BaGa2Ge2 in P-3m1 by r²SCAN => density 5.64 g/cm^3, cohesive energy per atom 3.49 eV per atom, N(E$_F$) 0.15 per eV per atom
tetragonal InKGeTe$_4$ in I-4 by r²SCAN+rVV10 => shear modulus of elasticity 9 GPa, modulus of elasticity 23 GPa
hexagonal BaGe$_2$ in P6$_3$mc by r²SCAN => density 5.09 g/cm^3, decomposition energy (negative if stable) 83 meV atom⁻¹, cohesive energy per atom 3.81 eV per atom; vs experimental value: BaGe2 (orthorhombic BaSi2 type, Pnma): density 5.14 g/cm³
Na2ZnTiO4 in C2221 by r²SCAN => density 3.30 g/cm^3, decomposition energy (negative if stable) 27 meV atom⁻¹, cohesive energy per atom 4.84 eV per atom
cubic perovskite ZnCsF$_3$ by PBE0 => calculated lowest direct bandgap 7.34 eV, density 5.56 g/cm^3, decomposition energy (negative if stable) 49 meV atom⁻¹
rhombohedral Mo$_2$Cs$_3$I$_9$ in R3m by r²SCAN+rVV10 => formation energy from the elements -1.01 eV per atom
rhombohedral BiSbTe$_3$ in R3m by r²SCAN+rVV10 => formation energy from the elements -0.20 eV per atom
rhombohedral V$_3$CrO$_6$ in R3 by r²SCAN+U => net magnetization 0.00 μB per atom
tetragonal CrRuO₄ in I4₁md, tetragonal by r²SCAN => maximum local magnetic moment 2.04 Bohr magnetons, magnetization 0.43 T, absolute value of the spin polarization at E$_F$ 56 %, magnetic energy difference ΔE = E$_{other}$ − E$_{FM}$ (lowest-energy other order) -29.7 meV per magnetic atom
KTl2Ag3S3 in R-3c by HSE06 => calculated lowest direct bandgap 1.33 eV
tetragonal RhEuSi in P4/nmm by r²SCAN => shear modulus of elasticity 50.7 GPa, modulus of elasticity 123 GPa
tetragonal RuTiO$_4$ in I4$_1$md by r²SCAN => energy gain of the most stable altermagnetic configuration over the lowest non-altermagnetic one 63.0 meV per magnetic atom, average altermagnetic spin splitting 0.215 eV, maximum altermagnetic spin splitting 0.66 eV, current spin polarization P (maximized over direction) 16 %
tetragonal Ti$_3$Ag$_2$Rb$_4$F$_{20}$ in I-4m2 by r²SCAN+U => maximum local magnetic moment 0.36 Bohr magnetons, magnetization 0.00 T, magnetic energy difference ΔE = E$_{other}$ − E$_{FM}$ (lowest-energy other order) -40 meV per magnetic atom
orthorhombic Al$_2$SrS$_4$ in Cccm by r²SCAN => high-frequency dielectric constant ε$_∞$ (r2SCAN) 4.21
hexagonal BaSnWO₆ in P6₃22, hexagonal by r²SCAN => net magnetization 0.00 μB per atom
cubic InCu$_4$Mg in F-43m by GGA-PBE => density 7.36 g/cm^3, cohesive energy per atom 3.10 eV per atom, N(E$_F$) 0.46 per eV per atom